OH-covered m-HfO2(-111) (terminal hydroxyls: 2.3 nm⁻², bridging hydroxyls: 2.3 nm⁻²), reaction O-H* + Ru(EtCp)2 → O-Ru(EtCp)* + EtCpH (Ru(EtCp)2 = bis(ethylcyclopentadienyl)ruthenium) at a full inhibitor layer of (dimethylamino)trimethylsilane (bound by SiMe3(NMe2) + H* → SiC3H9* + C2H7N; 3.1 per nm²), less one molecule per cell,, 1.31 nm² cell | r2SCAN+rVV10 (remark: not checked against measurements; the reference layer relaxed to a lower form) | E_TS relative to the separated reactants 1.56 eV | surface reaction barrier starting from the adsorbed state 2.27 eV | inhibitor-induced shift in transition-state energy (inhibited minus uninhibited surface, each at its best site) 0.65 eV | reaction energy with the products still adsorbed, referenced to the separated reactants 1.55 eV | reaction energy to the fully separated products, referenced to the separated reactants 2.09 eV
bare TiN(100) surface, reaction [C2H5S]* + MoCl5 → Cl* + [C2H5S]MoCl4* at a full inhibitor layer of ethanethiol (bound by EtSH → C2H5S* + ½ H2; 5.0 per nm²), 1.78 nm² cell, gas at 10 Pa | transition-state theory on rev-vdW-DF2//r2SCAN+rVV10 (remark: not checked against measurements; from a constrained structure, not a true saddle; its electronic state is in doubt; no saddle was found; the adsorbed precursor is ionized, so this holds only at about one per cell; with estimated vibrations) | lg(r_f / s⁻¹) per site, reverse reaction excluded, T = 400 °C 4.1